Simulation summary

| Compound | Symmetry | Functional | Remark | Formation energy referenced to the Pmm2 phases of WCoNiSi3 and WIrNiSi3 [meV atom⁻¹] |
|---|---|---|---|---|
| Ni2IrCoW2Si6 | Fmm2 | rVV10 | doubtful: it includes the strain energy of another functional's geometry | 1.794 |